CoBaSi₂ (100) [Pmmn, orthorhombic], 7.7 Å film / r2SCAN+rVV10 / density of states N(E) averaged over approximately EF ± 0.2 eV: 0.821 states/eV per atom
TaGeSb, (100)-oriented film, about 7 Å thick (on the ordered crystal's own axes), with Zr for the outermost Ta / HSE06 / density of states N(E) averaged over approximately EF ± 0.2 eV: 0.326 states/eV per atom
VRh5 [Cmmm], (010) surface, 5.6 Å film / PBEsol / density of states N(E) averaged over approximately EF ± 0.2 eV: 0.964 states/eV per atom
La2Rh [R-3m] / HSE06 / density of states N(E) averaged over approximately EF ± 0.2 eV: 0.888 states/eV per atom / avg. Fermi velocity vF: 4.007 10⁵ m/s
FeCoSi [Pnma], (010) surface, 3.7 Å film / LDA / density of states N(E) averaged over approximately EF ± 0.2 eV: 1.093 states/eV per atom / degree of spin polarisation around EF: -38.67 % / largest on-site spin moment: 2.308 μ_B
GaAu₅Sr (100) [I4̄m2, tetragonal], 10.7 Å film / LDA / density of states N(E) averaged over approximately EF ± 0.2 eV: 0.313 states/eV per atom
PdPt₅Ge₂Si [Amm2, orthorhombic] / LDA (remark: doubtful: the k-mesh, or the interpolation on it, may be too coarse) / density of states N(E) averaged over approximately EF ± 0.2 eV: 0.257 states/eV per atom
RuIrCo3, (010) film, about 7 Å thick (on the ordered crystal's own axes), with Mn for the outermost Co / PBEsol (remark: doubtful) / density of states N(E) averaged over approximately EF ± 0.2 eV: 1.364 states/eV per atom / degree of spin polarisation around EF: 5.33 % / largest on-site spin moment: 3.134 μ_B
Bi₃In₂Ca₂ (100) [C2/m, monoclinic], 8.1 Å film / r2SCAN / density of states N(E) averaged over approximately EF ± 0.2 eV: 0.662 states/eV per atom
SnCu₃ (100) [I4/mmm, tetragonal], 9.6 Å film / r2SCAN+SOC / density of states N(E) averaged over approximately EF ± 0.2 eV: 0.288 states/eV per atom
Zr₃HfS₆ (010) [C2/m, monoclinic], 16.0 Å film / PBEsol / density of states N(E) averaged over approximately EF ± 0.2 eV: 0.404 states/eV per atom
ZnCu₅Au₄ [C2/m, monoclinic] / BLYP / density of states N(E) averaged over approximately EF ± 0.2 eV: 0.269 states/eV per atom
Au₂ScMg, (110)-oriented film, about 9 Å thick / PBEsol / density of states N(E) averaged over approximately EF ± 0.2 eV: 0.604 states/eV per atom
AuPd₈ (100) [I4/mmm, tetragonal], 12.4 Å film / HSEsol (remark: doubtful) / density of states N(E) averaged over approximately EF ± 0.2 eV: 1.194 states/eV per atom
BiSc₂Se (101̄0) [R3̄m, rhombohedral], 3.4 Å film / r2SCAN+D3(BJ) / density of states N(E) averaged over approximately EF ± 0.2 eV: 1.122 states/eV per atom
AgAuTa, (110)-oriented film, about 8 Å thick, with Cu for the outermost Ag / r2SCAN / density of states N(E) averaged over approximately EF ± 0.2 eV: 0.610 states/eV per atom
In₂MgAs₂, (101̄0)-oriented film, about 10 Å thick (on the ordered crystal's own axes), with Tl for the outermost In / r2SCAN / density of states N(E) averaged over approximately EF ± 0.2 eV: 0.555 states/eV per atom
PtCaSi (001) [P2₁3, cubic], 9.5 Å film / HSEsol / density of states N(E) averaged over approximately EF ± 0.2 eV: 0.454 states/eV per atom
Fe₂CaSiP, (100)-oriented film, about 8 Å thick, with Ba for the outermost Ca / vdW-DF-cx / density of states N(E) averaged over approximately EF ± 0.2 eV: 0.866 states/eV per atom / degree of spin polarisation around EF: -35.81 % / largest on-site spin moment: 1.593 μ_B
WTa₂C₃ [I4/mmm, tetragonal] / PBEsol / density of states N(E) averaged over approximately EF ± 0.2 eV: 0.371 states/eV per atom
SnInSe₃ (001) [P1̄, triclinic], 21.6 Å film / PBEsol / density of states N(E) averaged over approximately EF ± 0.2 eV: 0.233 states/eV per atom
AlGa₂Ir₃ (101) [P4/mmm, tetragonal], 8.6 Å film / optB86b-vdW / density of states N(E) averaged over approximately EF ± 0.2 eV: 0.361 states/eV per atom
InAg₂Mg₂, (100)-oriented film, about 8 Å thick (on the ordered crystal's own axes), with Au for the outermost Ag / SCAN+rVV10 / density of states N(E) averaged over approximately EF ± 0.2 eV: 0.368 states/eV per atom
In₄PdSr (100) [P2₁/m, monoclinic], 8.8 Å film / HSE06 / density of states N(E) averaged over approximately EF ± 0.2 eV: 0.466 states/eV per atom